Within r2SCAN, NiRuSc2 (P4/mmm, no. 123) (remark: without LO-TO splitting) is found to have a highest Γ-point phonon frequency of 318 1/cm.

Within r2SCAN+D3(BJ), YLu3B4 (Cm) is found to have a mean atomic volume of 16.7 Å^3/atom.

OSr3Y (Pm-3m, no. 221) was studied in TM, where its E_form equals -0.81 eV atom⁻¹.

SrCd2SnSi (I4mm) was studied in r2SCAN (remark: without LO-TO splitting), where its highest Γ-point phonon frequency equals 305 1/cm.